Simulation summary

| Formula | Case | Functional | Remark | Result |
|---|---|---|---|---|
| a free-standing (101) film of 6 cation layers cut from polar orthorhombic (Pca21) Hf0.5Zr0.5O2 | polar axis c, Hf and Zr in alternate planes, bare | r²SCAN+rVV10 | not checked against measurements | ECoN in cation layer 1 (numbered from the positive face of the polarization) 4.6; ECoN in cation layer 2 (numbered from the positive face of the polarization) 5.8; ECoN in cation layer 3 (numbered from the positive face of the polarization) 6.1; ECoN in cation layer 4 (numbered from the positive face of the polarization) 6.0; ECoN in cation layer 5 (numbered from the positive face of the polarization) 6.0; ECoN in cation layer 6 (numbered from the positive face of the polarization) 4.7 |
| isolated slab with 8 metal-atom layers built from bulk ferroelectric Pca21 ZrO$_2$ in the (110) orientation | polar axis ∥ c, 3 O removed and 3 NH put in instead at each surface of a 37 Å² cell | r²SCAN+rVV10 | not checked against measurements; sensitive to the arrangement of H | effective coordination number (ECN) in cation layer 1, counting from the face with higher E$_{vac}$ 5.2; effective coordination number (ECN) in cation layer 2, counting from the face with higher E$_{vac}$ 5.9; effective coordination number (ECN) in cation layer 3, counting from the face with higher E$_{vac}$ 6.8; effective coordination number (ECN) in cation layer 4, counting from the face with higher E$_{vac}$ 6.6; effective coordination number (ECN) in cation layer 5, counting from the face with higher E$_{vac}$ 6.5; effective coordination number (ECN) in cation layer 6, counting from the face with higher E$_{vac}$ 6.8 |
| a free-standing (10-10) film of 3 cation layers cut from hexagonal (P-3m1) La2O3 | indexed on a 3.9 × 3.9 × 6.1 Å cell, bare | r²SCAN+rVV10 | not checked against measurements | cation layer 1 effective coordination number (layers numbered from the surface, mean of top and bottom) 4.5; cation layer 2 effective coordination number (layers numbered from the surface, mean of top and bottom) 6.0 |
| unsupported ultrathin film of alpha-phase Al$_2$O$_3$ (corundum, R$\bar{3}$c) consisting of 6 cation layers parallel to (11$\bar{2}$0) | Miller indices referred to a 4.8 × 4.8 × 13.0 Å cell, 1 NH$_3$ adsorbed per 36 Å² surface cell on each side | r²SCAN+rVV10 | not checked against measurements | cation layer 1 effective coordination number (layers numbered from the surface, mean of top and bottom) 4.8; cation layer 2 effective coordination number (layers numbered from the surface, mean of top and bottom) 5.8; cation layer 3 effective coordination number (layers numbered from the surface, mean of top and bottom) 5.8 |
| a free-standing (011) film of 8 cation layers cut from polar orthorhombic (Pca21) HfO2 | polar axis c, with 3 HCl taken up on each face per 37 Å² cell | r²SCAN+rVV10 | not checked against measurements; it may have no barrier to the lower form; only metastable | ECoN in cation layer 1 (numbered from the positive face of the polarization) 6.6; ECoN in cation layer 2 (numbered from the positive face of the polarization) 6.9; ECoN in cation layer 3 (numbered from the positive face of the polarization) 6.5; ECoN in cation layer 4 (numbered from the positive face of the polarization) 6.5; ECoN in cation layer 5 (numbered from the positive face of the polarization) 6.5; ECoN in cation layer 6 (numbered from the positive face of the polarization) 6.4 |
| free-standing brookite TiO$_2$(001) slab with 6 cation layers | indexed using lattice parameters 9.2, 5.4 and 5.1 Å, applied biaxial strain of -2%, nothing adsorbed | r²SCAN+rVV10 | not checked against measurements | cation layer 1 effective coordination number (layers numbered from the surface, mean of top and bottom) 4.4; cation layer 2 effective coordination number (layers numbered from the surface, mean of top and bottom) 5.8; cation layer 3 effective coordination number (layers numbered from the surface, mean of top and bottom) 5.8 |